Calculations on a (111)-oriented surface of InNi₂Nd₂ (Cmmm) (spin polarisation off) with r2SCAN yield an electron work function of 3.37 eV.